Computed values

compound  case  functional  result
the first intermediate in the aqueous cleavage of the Si-C bond of SiF3-CH2NH2 (a cluster model of a low-k film, as made or after a plasma) by HF  3 further explicit waters, etchant at 1 mol/L, associative path; at this point: adduct  B3LYP-D4/C-PCM  Si(central)–C(leaving) bond length 1.896 angstrom; silicon–oxygen distance in the new bond 1.677 angstrom; angle subtended at the central atom by the added group and the leaving group 122 °
second transition state in the aqueous oxidation of the Si-C bond of Si(OSiH3)2(OH)-CH3 (a cluster model of a low-k organosilicate) by H2O2  3 further explicit waters, etchant at 1 mol/L, multistep oxidation; at this point: C-O forms, Si-C breaks, O-O breaks and H transfer  B3LYP-D4/C-PCM  Si(central)–C(leaving) bond length 1.978 angstrom; modulus of the imaginary frequency ω_i 539 cm⁻¹
the second transition state in the aqueous cleavage of the Si-C bond of Si(OH)2F-CH3 (a cluster model of a low-k organosilicate) by NH2O⁻  3 further explicit waters, etchant at 1 mol/L, associative path; at this point: Si-O forms and H transfer  B3LYP-D4/C-PCM  Si(central)–C(leaving) bond length 1.909 angstrom; modulus of the imaginary frequency ω_i 845 cm⁻¹; Si···O distance for the bond being formed 2.114 angstrom; ∠(forming bond, bond to LG) 172 °
first transition state in the aqueous cleavage of the Si-C bond of SiF3-CH2OH (a cluster model of a low-k film, as made or after a plasma) by HF  3 further explicit waters, etchant at 1 mol/L, associative path; at this point: Si-F forms and 2 H transfers  B3LYP-D4/C-PCM  Si(central)–C(leaving) bond length 1.866 angstrom; modulus of the imaginary frequency ω_i 99 cm⁻¹; Si···F distance for the bond being formed 2.498 angstrom; ∠(forming bond, bond to LG) 80 °
second intermediate in the aqueous cleavage of the Si-C bond of SiF3-C6H5 (a cluster model of a low-k film, as made or after a plasma) by HF2⁻  3 further explicit waters, etchant at 1 mol/L, associative path; at this point: adduct  B3LYP-D4/C-PCM  Si(central)–C(leaving) bond length 1.933 angstrom
second transition state in the aqueous oxidation of the Si-C bond of Si(OH)2F-CH3 (a cluster model of a low-k organosilicate) by H2SO5  3 further explicit waters, etchant at 1 mol/L, its parts already together, multistep oxidation; at this point: C-O forms, Si-C breaks, O-O breaks and H transfer  B3LYP-D4/C-PCM  Si(central)–C(leaving) bond length 1.975 angstrom; modulus of the imaginary frequency ω_i 560 cm⁻¹
transition state of the gas-phase silylation Ni(CH2CHCH2)Cp + Si2Cl6 → Ni(SiCl3)Cp + SiCl3CH2CHCH2  triplet channel  ωB97X-D3(BJ)  incipient Si–C bond distance 1.89 angstrom; Mayer bond order of the developing silicon–carbon bond 1.03
transition state of the gas-phase ligand exchange Si(CH3)4 + SiH3N(CH3)2 → Si(CH3)3(N(CH3)2) + SiH3CH3  S = 0 pathway  ωB97X-D3(BJ)  incipient Si–C bond distance 2.41 angstrom; Mayer bond order of the developing silicon–carbon bond 0.38